Calculated properties

- polar dissociation of an isolated GaHBr molecule to GaH⁺ and Br⁻ by electron impact: CCSD(T)//ωB97X-D3(BJ) (remark: not checked against measurements) reaction threshold energy from thermochemistry at 0 K 7.51 eV
- bare amorphous Al2O3, reaction Al(CF3COO)3* + 3 H* (on O) → Al vacancy holding 3 H + Al(CF3COO)3(g) at a top Al atom (originally bonded to 3 O), 1.11 nm² cell: HSE06-D3(BJ)//r²SCAN+rVV10 (remark: not checked against measurements; crowded by its periodic images; one patch of a glass that a learned potential made) energy to desorb the etch product 4.91 eV
- BClBr⁺ formation from gas-phase BCl₂Br (e⁻ + BCl₂Br → BClBr⁺ + Cl + 2e⁻): r²SCAN-D4//ωB97X-D3(BJ) (remark: not checked against measurements) reaction threshold energy from thermochemistry at 0 K 12.27 eV
- Si (Fd3̄m, no. 227), B on Si's site at the intrinsic stacking fault on (111), q = -1, with respect to the same defect in the bulk: HSE06 on r²SCAN geometries (VASP) (remark: not checked against measurements; may be wrong, to judge by measurements) segregation energy in a hexagonally stacked layer 0.4 Å from the fault centre 0.049 eV, segregation energy in a hexagonally stacked layer 2.8 Å from the fault centre 0.045 eV, site energy at 5.9 Å from the fault center (cubic stacking) 0.001 eV
- clean Pt(111) compared with amorphous HfO₂ with an OH density of 6.7 nm⁻², initial uptake of MoO2Cl2 after the inhibitor (dimethylamino)trimethylsilane (100 Pa; a layer with a one-molecule gap in each cell wherever it stays), p_precursor = 10 Pa: transition-state theory on rev-vdW-DF2//r²SCAN+rVV10 (no better than guessing on published processes) (remark: this method missed its lab check on sticking probabilities; first steps on ideal surfaces, not a film's selectivity; one patch of a glass that a learned potential made; the limits are for a further step that takes 1 s or no time; this approach missed its lab check on selectivity; uptake on Pt(111) may be too high) lower limit of the common logarithm of the Pt(111)-to-HfO₂ uptake-rate ratio at 250 °C -0.7, orders of magnitude by which uptake on Pt(111) is faster than on HfO₂ at 250 °C, upper limit 0.6
- CHCH₂OH* → CCH₂OH* + H* on Ru(0001): rev-vdW-DF2 TS C···H distance (bond cleavage) 1.53 Å, TS imaginary mode frequency with a frozen slab (absolute value) 706 cm-1, net charge on the adsorbate at the saddle point (Bader partitioning) -0.47 e, ZPE difference between transition state and initial state -0.11 eV
- amorphous In-Ga-Zn-O (In:Ga:Zn = 1:3:2), O atom (bonded to 2 Ga and 2 Zn at 1.89 to 2.19 Å), quenched, defect-free, sample ID 2: DFT (r2SCAN) (remark: such values missed their lab check; a learned potential made the glass; the sign means little, as η is near 1) C_Q (e²qQ/h) of ¹⁷O 2.95 MHz, asymmetry ηQ of the quadrupole coupling tensor 0.95
- one Ni atom on free-standing monolayer 1H-WS2 with two neighbouring empty S columns, where it lands, in a periodic sheet of 77 atoms: r²SCAN+rVV10 energy of the highest occupied state referenced to the atom-side vacuum level -5.62 eV, E_LUMO vs. vacuum level on the side with the atom -4.79 eV
- methyl-terminated amorphous SiO₂ with residual OH (2.8 Si-CH₃ and 1.4 OH per nm²), a model of SiOCH, reaction O-H* + TaCl5 → O-TaCl4* + HCl at a full inhibitor layer of (dimethylamino)trimethylsilane (bound by SiMe3(NMe2) + H* → SiC3H9* + C2H7N; 0.7 per nm²), 1.45 nm² of surface per supercell: rev-vdW-DF2//r²SCAN+rVV10 (remark: not checked against measurements; one patch of a glass that a learned potential made; the slab may have a lower form) apparent activation energy relative to the separated reactants 1.51 eV, surface reaction barrier starting from the adsorbed state 1.96 eV, ΔETS = ETS(with inhibitor) − ETS(without inhibitor), best site on each surface 1.75 eV, reaction energy to the adsorbed products, relative to the separated reactants -0.08 eV, overall reaction energy, separated reactants to separated products 0.17 eV
- GaN (P6₃mc, no. 186), threading edge (a-type) dislocation, Burgers vector 1/3⟨11-20⟩, line along [0001], glide plane (1-100), core structure: 5/7 ring, dipole array with cores 17 Å apart: DFT (r2SCAN) (remark: not checked against measurements) E_core (rc = b) 0.952 eV/Å, dislocation energy per unit length, including core and elastic contributions 2.301 eV/Å, elastic energy prefactor Kb²/(4π) of the dislocation line 0.793 eV/Å, ΔV/L of the dislocation 1.7 Å³/Å
- amorphous In-Ga-Zn-O (In:Ga:Zn = 4:2:3), O atom (bonded to 1 Ga and 2 Zn; 3.83 Å from the defect) at interstitial H (charge +1; as a hydroxyl; nearest metals In at 2.6 Å, In at 2.7 Å, Zn at 2.9 Å, In at 3.2 Å and In at 3.3 Å): DFT (r2SCAN) (remark: not checked against measurements; a learned potential made the glass; without the cell's charged background, about 0.2 eV higher per unit of positive charge; with the core hole its sign may differ) initial-state ΔBE(O 1s) vs. the O mean in the defect-free film -0.21 eV, initial-state chemical shift of the O 1s XPS binding energy from the same atom's defect-free value 0.30 eV
- fluorinated bixbyite In₂O₃(111) with 3.4 F/nm², reaction In(NMe2)2* + F* + Ga(NMe2)3(g) → In(NMe2)3* + GaF(NMe2)2(g) at a top In atom (originally bonded to 3 O and 3 F), periodic surface cell, 1.78 nm² in area: r²SCAN+rVV10 (remark: not checked against measurements; a state may be metastable) reaction energy of ligand uptake 0.70 eV
- Re(0001) with 3.8×10¹⁴ Br/cm² on its terrace, etch step *ReBr + *Br → ReBr2(g) (the Re is an adatom, and takes Br from the terrace), periodic surface cell, 1.05 nm² in area: r²SCAN+rVV10 (remark: not checked against measurements) surface reaction energy before product desorption 0.42 eV, reaction energy to the most stable adsorbed product state found -0.08 eV
- amorphous Si3N4 with 4.3 NH2 and 4.3 NH per nm², bis(ethylbenzene)molybdenum adsorbed on a full inhibitor layer of acetic acid (bound by AcOH + NH2* → C2H3O2* + NH3; 4.3 per nm²), 1.16 nm² cell: r²SCAN+rVV10 (remark: crowded by its periodic images; one patch of a glass that a learned potential made; the slab has a lower form) d_min(H_molecule–O_inhibitor) 2.41 Å, vertical position of the precursor's Mo atom relative to the topmost non-hydrogen atom of the unperturbed layer, positive above 1.6 Å, net Bader charge on the adsorbed molecule 0.03 e
- nitrogen substituting for oxygen in amorphous indium zinc oxide with In:Zn = 2:1, EF = EC, with ½N₂ and ½O₂ as reference states: HSE06 (relaxed in HSE06) (remark: a learned potential made the glass; not checked against measurements, and a related check on crystals missed) standard deviation of the site-dependent formation energy for the charge state q = +1 0.47 eV, standard deviation of the site-dependent formation energy for the charge state q = 0 0.21 eV, standard deviation of the site-dependent formation energy for the charge state q = -1 0.36 eV
- reaction step from Zn(C₂H₅)₂F* and MoO₂F* to MoO₂(C₂H₅)F* and Zn(C₂H₅)F* on the Mo(110) facet: RPBE//rev-vdW-DF2 (remark: this method puts whole depositions too far uphill; a bond is so stretched that an adsorbate may be little more than its pieces) ΔE_rxn (species adsorbed separately) 0.13 eV